First-principles data

We ran r²SCAN+rVV10 on recoil-free γ-ray resonance absorption by antimony-121 in monoclinic AuSb2As2 [C2/m, #12] and found that its Sb isomer shift relative to InSb is -2.72 mm/s, its antimony nuclear quadrupole coupling e²Qq is 1.11 mm/s, its Sb-site V_zz is -2.53 ×10²¹ V/m² and its asymmetry parameter η of the Sb EFG tensor is 0.93.
When Ag2ZnSnS4 [I-42m] is calculated with r²SCAN, the bulk elastic modulus is 62 GPa.
When tetragonal CaSnSe2 [P4/nmm, #129] is calculated with r²SCAN+rVV10, the enthalpy of formation is -1.4 eV atom⁻¹.
When LiEuW2O8 [P2/c] is calculated with r²SCAN, the calculated band gap E_g is 0.5 eV.
When monoclinic Ni5PtTe12 [C2/m, #12] is calculated with r²SCAN+rVV10, the calculated band gap E_g is 0.0 eV.
When YGeBi [Cmcm] is calculated with r²SCAN+rVV10, the volume per atom is 25 Å³/atom.
When orthorhombic KP [P212121, #19] is calculated with r²SCAN+rVV10, the a-axis hole effective mass is 0.51 mₑ, the b-axis hole effective mass is 3.7 mₑ and the c-axis hole effective mass is 3.8 mₑ.
We ran r²SCAN on orthorhombic LaNb6Sn6 [Immm, #71] and found that its ⟨ε_2^inter⟩ (800–2500 nm) is 42.
We ran r²SCAN+rVV10 shifted to the HSE06 gap on triclinic C9H24CoNP2S [P-1, #2] and found that its direct optical absorption onset E_onset at 1 μm⁻¹ is 4.31 eV, its calculated energy difference ΔE (absorption onset minus band gap) is 0.20 eV, its direct optical absorption onset E_onset at 10 μm⁻¹ is 4.54 eV, its α_dir(589 nm) is 0.00 per μm and its theoretical maximum power conversion efficiency of a 0.5 μm thick solar cell from direct absorption is 0.0 %.
When monoclinic Cs2Rb3UO6 [C2/m, #12] is calculated with r²SCAN, the enthalpy of formation is -2.1 eV atom⁻¹.
When La2GeRuO8 [C2] is calculated with HSE, the calculated band gap E_g is 2.0 eV.
We ran r²SCAN on RhPd4In5 [P4/mmm] and found that its Drude plasma frequency is 6.49 eV, its root-mean-square Fermi velocity is 8.96 ×10⁵ m/s, its λ × ρ_0 is 11.0 ×10⁻¹⁶ Ω m², its minimum plasma energy ħω_p is 6.13 eV, its largest principal value of ω_p is 6.66 eV and its resistivity–mean free path product along the best axis is 10.2 ×10⁻¹⁶ Ω m².
When tetragonal La12YAl3 [P4/mmm, #123] is calculated with r²SCAN, the avg. Bader charge (La) is 0.39 e, the avg. Bader charge (Y) is 0.07 e and the avg. Bader charge (Al) is -1.58 e.
When TiNb14In [P4/mmm] is calculated with r²SCAN, the ⟨ε_2^inter⟩ (800–2500 nm) is 58.
When cubic NbMnRu2 [Fm-3m, #225] is calculated with r²SCAN, the N(E_F) is 0.77 per eV per atom.
We ran r²SCAN on monoclinic CaAu2Zn3 [C2/m, #12] and found that its hyperbolic window width is 0.00 eV and its ⟨ε_2^inter⟩ (800–2500 nm) is 60.